Simulation summary

According to DFT-r2SCAN, the CdZn2S3 (1 1 0) surface in Cmc21, orthorhombic has an E_surf of 0.47 J m⁻². According to DFT-r2SCAN, the MgRu5Ga6 (0 1 1) surface in Immm, orthorhombic has an E_surf of 1.68 J m⁻². At the DFT-r2SCAN level, the high-temperature La2WO6 (0 1 1) surface (remark: perhaps lowered by a distortion) shows an E_surf of 0.85 J m⁻². At the r2SCAN+rVV10 level, the (131) surface of ScHf3S6 in C2/m shows an E_surf of 0.79 J m⁻². According to DFT-r2SCAN, the NiBeP (3 1 1) surface in F-43m, cubic (no spin) has an E_surf of 1.53 J m⁻². According to DFT-r2SCAN, the (411) surface of Ta5Ga3 in I4/mcm has an E_surf of 2.47 J m⁻². At the DFT-r2SCAN level, the Tb2Ir2Sn (0 1 0) surface in C2/c, monoclinic shows an E_surf of 1.24 J m⁻². At the DFT-r2SCAN level, the Mg3ZnO4 (3 1 -3) surface in Cm, monoclinic shows an E_surf of 1.45 J m⁻².